F₉Ge₃Mo (Cc, No. 9)
functional: r²SCAN+U
NN Ge–F separation: 1.77 Å
NN Mo–F separation: 2.01 Å

AlCs₂GaSe₄ (C2, No. 5)
functional: r²SCAN+rVV10
electron effective mass at 8° from the normal to the ab plane: 0.41 mₑ
electron effective mass at 8° from the a axis: 0.63 mₑ
electron mass parallel to the b-axis: 1.3 mₑ

Ag2TcF6 (P42/mnm)
functional: r²SCAN
mh* (ab plane): 8.5 mₑ
mh* (∥ c): 3.6 mₑ

FeNiP (P-62m)
functional: r²SCAN
avg. Bader vol. (Fe): 9.8 Å³
avg. Bader vol. (Ni): 10.1 Å³
avg. Bader vol. (P): 13.9 Å³

RbClF4 (C2/c)
functional: r²SCAN
energy separation between the two highest valence bands: 0.00 eV

AsAu₇Ba₂ (P-4m2, No. 115)
functional: r²SCAN
EFG tensor eigenvalue Vzz for Ba: -1.24 ×10²¹ V/m²
Ba quadrupolar asymmetry parameter ηQ: 0.78
abs(CQ) for Ba: 7.10 MHz
highest zero-field quadrupole resonance frequency of the Ba nuclei: 3.90 MHz
EFG tensor eigenvalue Vzz for As: -11.0 ×10²¹ V/m²
As quadrupolar asymmetry parameter ηQ: 0.00

Er2Co12P7 (P-6)
functional: r²SCAN
formation energy from the elements: -0.7 eV per atom

RhPtZn (Pm)
functional: r²SCAN
avg. Bader vol. (Rh): 15.1 Å³
avg. Bader vol. (Pt): 16.8 Å³
avg. Bader vol. (Zn): 10.3 Å³

Sc4RuAl (C2/c), 99Ru Mössbauer spectrum
functional: r²SCAN
isomer shift (IS) at the Ru site relative to Ru metal: 0.32 mm/s
Ru quadrupole coupling constant: 1.06 mm/s
EFG tensor eigenvalue Vzz for Ru: 13.6 ×10²¹ V/m²
Ru quadrupolar asymmetry parameter ηQ: 0.99

HfNiZn₂ (Cmcm, No. 63)
functional: r²SCAN
real part ε1 of the complex permittivity for 633 nm light: -4.6
Im(ε) at 633 nm: 14

SrY2PdO5 (P4/mbm)
functional: r²SCAN
mh* (ab plane): 2.7 mₑ
mh* (∥ c): 2.5 mₑ

Ca₄NZn₂ (I4₁/amd, No. 141)
functional: r²SCAN
formation energy from the elements: -0.5 eV per atom